First-principles data

Within DFT-r2SCAN, orthorhombic YCuZn$_{3}$ [Cmcm, no. 63] is found to have an average Bader volume of Y of 16.2 Å³, an average Bader volume of Cu of 17.9 Å³ and an average Bader volume of Zn of 17.2 Å³.

AgCu2AlSe4 [I-42m] was studied in DFT-r2SCAN, where its average Bader volume of Ag equals 21.9 Å³, its average Bader volume of Cu equals 14.7 Å³, its average Bader volume of Al equals 6.5 Å³ and its average Bader volume of Se equals 30.2 Å³.